DFT results

DFT-r2SCAN predicts that BaNiSn₃ (space group I4mm) has a resistivity ρ at 300 K of 21.0 μΩ cm.
DFT-r2SCAN gives Y2CuAuAl6 (space group P4mm) a resistivity ρ at 300 K of 16.0 μΩ cm.
DFT-PBEsol gives Mg₃Co₂Ga₇ (space group C2/c) a resistivity ρ at 300 K of 39.0 μΩ cm.
PBEsol with spin–orbit coupling predicts that TaMoC (space group P4/nmm) has a resistivity ρ at 300 K of 28.0 μΩ cm.
Experiment gives Ta (Im-3m) a resistivity of 12.45 μΩ cm (293 K). DFT-r2SCAN gives tantalum (space group Im3̄m) a resistivity ρ at 300 K of 14.0 μΩ cm.
PBEsol with spin–orbit coupling predicts that Zr₂Sb (space group I4/mmm) has a resistivity ρ at 300 K of 49.0 μΩ cm.
DFT-r2SCAN gives V6SnSb (space group Pm-3) a resistivity ρ at 300 K of 100.0 μΩ cm.
DFT-r2SCAN predicts that CaGa2 (space group P63/mmc) has a resistivity ρ at 300 K of 31.0 μΩ cm.
DFT-r2SCAN gives TbNiC2 (space group Amm2) a resistivity ρ at 300 K of 66.0 μΩ cm.
PBEsol with spin–orbit coupling gives Li₃Pb (space group Fm3̄m) a resistivity ρ at 300 K of 22.0 μΩ cm.
DFT-r2SCAN predicts that LaCuAl₃ (space group I4mm) has a resistivity ρ at 300 K of 14.0 μΩ cm.
DFT-r2SCAN gives La₂Ni₄GeP₃ (space group P4̄m2) a resistivity ρ at 300 K of 46.0 μΩ cm.
DFT-r2SCAN gives titanium diarsenide (space group Pnnm) a resistivity ρ at 300 K of 85.0 μΩ cm.
DFT-r2SCAN gives Sc2AsTe (space group P63/mmc) a resistivity ρ at 300 K of 26.0 μΩ cm.
PBEsol with spin–orbit coupling gives dihafnium sulfide (space group P6₃/mmc) a resistivity ρ at 300 K of 45.0 μΩ cm.
DFT-r2SCAN gives Y₂Pd₄P₃ (space group I4̄m2) a resistivity ρ at 300 K of 68.0 μΩ cm.